Computed values

compound & symmetry & case & theory & remark & result \\
\hline
Hf2ZrRh6Ga3 & No. 71 & - & r²SCAN & - & calculated density 11.48 g/cm3; mean NN distance 2.717 Å; a 4.211 Å; cell parameter along the b axis 6.927 Å; c lattice constant 12.64 Å; mean interatomic distance between hafnium and its 12 nearest neighbouring atoms 2.806 Å \\
Au2SnInSb & P3m1 & - & GGA-PBEsol & - & cell volume per atom 24 Å³/atom \\
InAl3N4 & No. 156 & at 16 GPa & r²SCAN & without LO-TO splitting & highest phonon wavenumber at q = 0 (without LO–TO splitting) 907 1/cm \\
Mg5SSe4 & No. 71 & under uniaxial strain of +1.2% in the [010] direction & GGA-PBEsol & without LO-TO splitting & highest phonon wavenumber at q = 0 (without LO–TO splitting) 316 1/cm \\
ZnLa2 & No. 123 & - & GGA-PBEsol & - & cell volume per atom 28 Å³/atom \\
KBr2Cl & No. 166 & - & r²SCAN & - & maximum zone-centre vibrational frequency of the computational cell 193.3 1/cm; ΔE_mix vs. R-3m KBr3 and R-3m KCl3 67.01 meV per atom \\
SnTiO3 & No. 11 & under biaxial strain of -2.4% in the (010) plane & r2SCAN+rVV10 & - & E_strained − E_unstrained 4.577 meV per atom; mean biaxial stress (tension positive) -2.330 GPa \\
K2GeBr4 & No. 12 & under biaxial strain of -1% in the (001) plane & PET-MAD-S 1.6 (machine-learned potential) & - & cell volume per atom 31 Å³/atom \\